Calculated properties

indium(III) nitride(10-10) slab, 12.4 Å thin film / RPBE (remark: doubtful: it includes the strain energy of another functional's geometry) / surface energy γ: 1.11 J m-2
Pb2 Pd1(1 0 1) slab (I4/mcm), 11.1 Å thin film / DFT (LDA) / surface energy γ: 0.78 J m-2
Hg2ZnTe3 (Imm2), (010) surface, 6.9 Å film / DFT (PBE) / surface energy γ: 0.13 J m-2
Fe1 Ni4(0 0 1) slab (Immm), 6.1 Å thin film / DFT (LDA) / surface energy γ: 2.98 J m-2
Pd2Ni5 (C2/m), (100) surface, 8.0 Å film / DFT (PBEsol) / surface energy γ: 2.50 J m-2
Co1 Ni1 Pd1(11-20) slab (P3m1), 5.2 Å thin film / PET-OMat-S (machine-learned potential) / surface energy γ: 1.87 J m-2
CuPt-type InGaAs2(11-20) slab, 6.2 Å thin film / RPBE (remark: doubtful: it includes the strain energy of another functional's geometry) / surface energy γ: 0.40 J m-2
Ge2 Pb1 Si1(11-20) slab (R3m), 8.5 Å thin film / DFT (LDA) (remark: doubtful: it includes the strain energy of another functional's geometry) / surface energy γ: 0.79 J m-2
hexagonal trisodium bismuthide(10-10) slab (P63/mmc), 9.4 Å thin film / PET-OMAD-S (machine-learned potential) / surface energy γ: 0.57 J m-2
N2 Ta1 W1(11-20) slab (P-6m2), 8.7 Å thin film / DFT (PBEsol) (remark: doubtful: it includes the strain energy of another functional's geometry) / surface energy γ: 2.44 J m-2
ZnSnN2 (P3m1), (11-20) surface, 3.4 Å film / DFT (r2SCAN) (remark: doubtful: it includes the strain energy of another functional's geometry) / surface energy γ: 1.17 J m-2
Se1 Te4 Zn5(11-20) slab (R3m), 6.4 Å thin film / r²SCAN+D3(BJ) (remark: doubtful: it includes the strain energy of another functional's geometry) / surface energy γ: 0.46 J m-2
Li2AgPb (F-43m), (110) surface, 9.4 Å film / DFT (LDA) (remark: doubtful: it includes the strain energy of another functional's geometry) / surface energy γ: 0.78 J m-2
anhydrite II (calcium sulphate), (0 0 1) surface plane, 7.0 Å thin film / PET-OMAD-S (machine-learned potential) / surface energy γ: 0.34 J m-2
Co1 Fe1(1 1 0) slab (Pm-3m), 9.9 Å thin film / DFT (PBEsol) / surface energy γ: 2.61 J m-2
Ga2InAsSb2 (I-4m2), (100) surface, 11.0 Å film / PBE+D3(BJ) (remark: doubtful: it includes the strain energy of another functional's geometry) / surface energy γ: 0.48 J m-2